{"compound": "ordered In₀.₅Ga₁.₅NSb", "space_group": "C2, No. 5", "method": "PBEsol", "ΔEf [eV per atom]": 0.0}
{"compound": "La₃RhSe₂", "space_group": "I4/mmm, No. 139", "method": "BEEF-vdW", "remark": "doubtful: it includes the strain energy of another functional's geometry", "ΔEf [eV per atom]": -1.5}
{"compound": "ordered ZrPdCuGa₀.₅Al₀.₅", "space_group": "P4̄m2, No. 115", "method": "PBEsol", "ΔEf [eV per atom]": -0.6}
{"compound": "ZrTa₂WC₄", "space_group": "R3m, No. 160", "method": "r²SCAN+D3(BJ)-ATM", "ΔEf [eV per atom]": -0.6}
{"compound": "MgGaAlSe₂S₂", "space_group": "C2, No. 5", "method": "r2SCAN", "ΔEf [eV per atom]": -1.1}
{"compound": "FrPbCO3F", "space_group": "P-6m2", "method": "MS-B86bl", "remark": "doubtful: it includes the strain energy of another functional's geometry", "ΔEf [eV per atom]": -1.6}
{"compound": "KAu3Sn3", "space_group": "Pmmn", "method": "PET-OMat-S (machine-learned potential)", "ΔEf [eV per atom]": -0.3}
{"compound": "ordered AgPtAl₀.₅Ga₀.₅", "space_group": "Pm, No. 6", "method": "MS-B86bl", "remark": "doubtful: it includes the strain energy of another functional's geometry", "ΔEf [eV per atom]": -0.4}
{"compound": "Zr3HfTi2Pd6", "space_group": "Cmmm", "method": "r2SCAN", "ΔEf [eV per atom]": -0.6}
{"compound": "Pt₄Pd₅Zn₄", "space_group": "I4/m, No. 87", "method": "PBEsol", "ΔEf [eV per atom]": -0.4}
{"compound": "GaGeS₃", "space_group": "P3̄1m, No. 162", "method": "PET-MAD-S 1.6+D3(BJ) (machine-learned potential)", "ΔEf [eV per atom]": -0.6}
{"compound": "Co₄Ni₃Pd", "space_group": "P6̄m2, No. 187", "method": "PET-OMat-S (machine-learned potential)", "ΔEf [eV per atom]": 0.0}
{"compound": "V3Si2", "space_group": "P4/mbm", "method": "LDA", "remark": "doubtful: it includes the strain energy of another functional's geometry", "ΔEf [eV per atom]": -0.5}
{"compound": "TaO₂", "space_group": "P2₁/c, No. 14", "method": "optB88-vdW", "remark": "doubtful: it includes the strain energy of another functional's geometry", "ΔEf [eV per atom]": -3.0}
{"compound": "BeCdSn₂As₄", "space_group": "I4̄, No. 82", "method": "HSE06", "ΔEf [eV per atom]": -0.2}
{"compound": "Rh₂Zn", "space_group": "I4/mmm, No. 139", "method": "vdW-DF3-opt2", "remark": "doubtful: it includes the strain energy of another functional's geometry", "ΔEf [eV per atom]": -0.2}
{"compound": "Ta₂Al", "space_group": "I4/mcm, No. 140", "method": "LDA", "remark": "doubtful: it includes the strain energy of another functional's geometry", "ΔEf [eV per atom]": -0.1, "measured": "Ta2Al (P42/mnm): formation enthalpy -34.2 kJ/mol (298 K, Knudsen effusion mass spectrometry)"}
{"compound": "Lu2Pt", "space_group": "Pnma", "method": "PBEsol", "ΔEf [eV per atom]": -0.9}
{"compound": "NbW₃Al₂N₆", "space_group": "R3, No. 146", "method": "PBEsol", "ΔEf [eV per atom]": -0.6}
{"compound": "ordered Bi₂Se₀.₅Te₂.₅", "space_group": "P2/m, No. 10", "method": "PET-OMat-S+D3(BJ) (machine-learned potential)", "ΔEf [eV per atom]": -0.3}
{"compound": "SrMg₂Rh", "space_group": "Cmcm, No. 63", "method": "r²SCAN+SOC", "ΔEf [eV per atom]": -0.3}
{"compound": "LaPtInGa₂", "space_group": "P4/nmm, No. 129", "method": "HSE06", "remark": "doubtful: it includes the strain energy of another functional's geometry", "ΔEf [eV per atom]": -0.9}
{"compound": "La₃LuTe₂SeS", "space_group": "Pm, No. 6", "method": "PBEsol", "ΔEf [eV per atom]": -1.8}
{"compound": "AlBN₂", "space_group": "Pc, No. 7", "method": "SevenNet-0 (machine-learned potential)", "ΔEf [eV per atom]": -1.2}
{"compound": "Mg₃Ag₂Ga₉", "space_group": "Immm, No. 71", "method": "r²SCAN+SOC", "remark": "doubtful: it includes the strain energy of another functional's geometry", "ΔEf [eV per atom]": -0.1}
{"compound": "RuCo₂Al", "space_group": "Fm3̄m, No. 225", "method": "r2SCAN", "ΔEf [eV per atom]": -0.3}
{"compound": "CuGaSnSiO₆", "space_group": "R3, No. 146", "method": "PBEsol", "ΔEf [eV per atom]": -1.8}
{"compound": "LiAl₃In₂S₄Se₄", "space_group": "P4̄, No. 81", "method": "HSE06", "ΔEf [eV per atom]": -1.0}
{"compound": "Ca₂RhN₂", "space_group": "I4/mmm, No. 139", "method": "r2SCAN", "ΔEf [eV per atom]": -0.7}
{"compound": "ordered CaGa₃Si₀.₅Ge₀.₅", "space_group": "Amm2, No. 38", "method": "MS0", "remark": "doubtful: it includes the strain energy of another functional's geometry", "ΔEf [eV per atom]": -0.3}
{"compound": "Ca₆Sc₂Cu₅Au₃", "space_group": "I4mm, No. 107", "method": "TM", "remark": "doubtful: it includes the strain energy of another functional's geometry", "ΔEf [eV per atom]": -0.2}
{"compound": "Sc₄PTeS₂", "space_group": "Imma, No. 74", "method": "PBEsol", "ΔEf [eV per atom]": -1.6}